Crystal  Symmetry  System  Functional  Remark  Quadrupolar coupling constant χ of oxygen-17 [MHz]
HfO2  Pca21  Si on Hf's site next to interstitial H, charge 0, spin 1/2, about C1 symmetry, nucleus: O with 1 Si at 1.66 Å and 2 Hf at 2.10 to 2.26 Å, 1.66 Å from the atom with the most spin  DD-PBE0 on HSE06 geometries  this charge is never the stable one; the electron may be partly the host's own; the sign means little, as η is near 1  -3.45
monoclinic O2Zr  P21/c, #14  point defect Ni(Zr), charge +2, spin 1, about C1 symmetry, nucleus: O with 3 Zr at 2.03 to 2.21 Å, 2.79 Å from the atom with the most spin  DD-PBE0 on HSE06 geometries  a lower, rearranged state exists; the sign means little, as η is near 1  -1.18